At the r2SCAN level, a monoclinic lithium yttrium tungstate(010) slab in P2/c, No. 13 (4 O termination above Y, from the bulk band edges) shows a CBM depth below vacuum of 3.77 eV.
At the r²SCAN+rVV10 level, a monoclinic CH3NH3AsO2·H2O(001) slab in P21, No. 4 (H termination above O, from the bulk band edges) shows a CBM depth below vacuum of 1.34 eV.
At the r2SCAN level, the (112) surface of Cu2HgSiSe4 in I-42m (ending in 2 Se over Se, from the bulk band edges) shows a CBM depth below vacuum of 5.00 eV.
According to r²SCAN+U, a triclinic SrCr2P4O14(001) slab in P-1, No. 2 (half a plane of SrCr termination above O, from the bulk band edges) has a CBM depth below vacuum of 1.61 eV.
At the HSE06 level, a trigonal RuInBa2O6(10-10) slab in P-3m1, No. 164 (BaO (out of Ba2InRuO) termination above 2 O, BaInRu (out of Ba2InRuO) and O, from the bulk band edges) shows a CBM depth below vacuum of 2.15 eV.
According to r²SCAN+U, an orthorhombic Mn2Ca4O7(100) slab in Cmce, No. 64 (2 O termination above 2 Ca, from the bulk band edges) has a CBM depth below vacuum of 1.05 eV.
At the r²SCAN+rVV10 level, a triclinic C14H13AgBF4N5(010) slab in P-1, No. 2 (H (out of HF) termination above F, F (out of HF) and H, from the bulk band edges) shows a CBM depth below vacuum of 3.63 eV.
According to HSE06, the (10-14) surface of ScAl(BO3)2 in R-3 (ending in O over O and B, from the bulk band edges) has a CBM depth below vacuum of 2.26 eV.
According to HSE06, the (11-20) surface of delafossite CuScO2 in R-3m (ending in CuScO2 over CuScO2, from the bulk band edges) has a CBM depth below vacuum of 1.21 eV.
At the HSE06 level, the (10-1) surface of InSb3S6 in P21/m (ending in S over Sb (out of SbS) and S, from the bulk band edges) shows a CBM depth below vacuum of 4.16 eV.
According to HSE06, an orthorhombic chromium pentafluoride(010) slab in Pbcm, No. 57 (half a plane of F termination above F, from the bulk band edges) has a CBM depth below vacuum of 7.97 eV.
At the HSE06 level, a tetragonal MgSrAsF(101) slab in P4/nmm, No. 129 (Sr termination above MgF, from the bulk band edges) shows a CBM depth below vacuum of 1.23 eV.
According to HSE06, the (110) surface of MgMn2O4 in Cm (ending in half a plane of Mn over Mn and 4 O, from the bulk band edges) has a CBM depth below vacuum of 2.03 eV.
At the HSE06 level, the (01-12) surface of ScAlCO in R-3m (ending in Al over O, from the bulk band edges) shows a CBM depth below vacuum of 2.36 eV.
According to HSE06, the (01-12) surface of BaGa2O(BO3)2 in R32 (ending in O (out of OB) over B (out of OB) and O, from the bulk band edges) has a CBM depth below vacuum of 3.08 eV.
According to r2SCAN, a monoclinic zinc azide(20-1) slab in C2, No. 5 (half a plane of N termination above N, from the bulk band edges) has a CBM depth below vacuum of 2.76 eV.